Computed values

Calculations on Au2RhY (P4/mmm, #123) with r²SCAN yield a D(E) averaged from about 0.2 eV below to about 0.2 eV above EF of 0.144 states/eV per atom.

Calculations on SiB (R3m, #160) (lattice parameters set to AlB values) with DFT-LDA yield a D(E) averaged from about 0.2 eV below to about 0.2 eV above EF of 0.260 states/eV per atom and a Fermi velocity averaged over the Fermi surface of 12.53 10⁵ m/s.

Calculations on MoTaNb2 (C2/m, #12) (lattice parameters set to Nb2WMo values) with LDA (VWN) yield a D(E) averaged from about 0.2 eV below to about 0.2 eV above EF of 1.130 states/eV per atom and a Fermi velocity averaged over the Fermi surface of 5.372 10⁵ m/s.

Calculations on AlB3Sb4 (R3m) with DFT-LDA yield a D(E) averaged from about 0.2 eV below to about 0.2 eV above EF of 0.147 states/eV per atom.

Calculations on SnAgNi (I4/mmm, #139) with GGA-PBEsol yield a D(E) averaged from about 0.2 eV below to about 0.2 eV above EF of 0.643 states/eV per atom.

With DFT-LDA, we obtain for In4P2NSb (P3m1, #156) a D(E) averaged from about 0.2 eV below to about 0.2 eV above EF of 0.102 states/eV per atom.

Calculations on Ru3Sc2Hf (P4/mmm, #123) with optB88-vdW yield a D(E) averaged from about 0.2 eV below to about 0.2 eV above EF of 0.568 states/eV per atom.

With WC, we obtain for Sn4AgPd (P4/mmm, #123) a D(E) averaged from about 0.2 eV below to about 0.2 eV above EF of 0.423 states/eV per atom.

Calculations on InCoBa2 (R3m, #160) with PBEsol+SOC yield a D(E) averaged from about 0.2 eV below to about 0.2 eV above EF of 1.259 states/eV per atom.

Calculations on Ag5Au (P-62m, #189) with WC yield a D(E) averaged from about 0.2 eV below to about 0.2 eV above EF of 0.294 states/eV per atom.

With TASK, we obtain for LaNiO4 (P-1) a D(E) averaged from about 0.2 eV below to about 0.2 eV above EF of 0.455 states/eV per atom, a DOS spin polarization near EF of -99.83 % and a maximum spin magnetic moment on a single atom of 0.602 μB.

Calculations on omega-Ti (+1.2% uniaxial deformation along [1-100]) with vdW-DF-cx (remark: doubtful: the average over energy may be far from the value at the Fermi level itself, and can even change the other way) yield a D(E) averaged from about 0.2 eV below to about 0.2 eV above EF of 1.016 states/eV per atom.

With r²SCAN, we obtain for TaHf3N4 (Pmm2, #25) a D(E) averaged from about 0.2 eV below to about 0.2 eV above EF of 0.311 states/eV per atom.

With r²SCAN, we obtain for InSnO2 (R-3m) a D(E) averaged from about 0.2 eV below to about 0.2 eV above EF of 0.113 states/eV per atom, a free-carrier plasma energy averaged over all directions of 5.778 eV, a ħω_p,ab of 6.974 eV, a Drude ħω_p (c-axis component) of 1.701 eV, an orientationally averaged ρλ figure of merit of 19.26 10⁻¹⁶ Ω m² and a basal-plane resistivity scaling figure of merit (ρ0λ) of 13.33 10⁻¹⁶ Ω m².

Calculations on YZn2Ga2 (I4/mmm) with r2SCAN+SOC yield a D(E) averaged from about 0.2 eV below to about 0.2 eV above EF of 0.239 states/eV per atom.

With vdW-DF-C09, we obtain for Sn5Ge4Si (Imm2, #44) (at p = 2 GPa) a D(E) averaged from about 0.2 eV below to about 0.2 eV above EF of 0.074 states/eV per atom.